NiAl (nickel monoaluminide) in Pm-3m, no. 221, (111) equi-biaxial tensile straining with free Poisson relaxation perpendicular to the plane
functional: DFT-r2SCAN
strain normal to the plane (at 0.8% biaxial strain): -0.4 %
strain normal to the plane (at 2% biaxial strain): -0.9 %
strain normal to the plane (at 4% biaxial strain): -1.6 %
strain normal to the plane (at 6% biaxial strain): -2.2 %
strain normal to the plane (at 8% biaxial strain): -2.7 %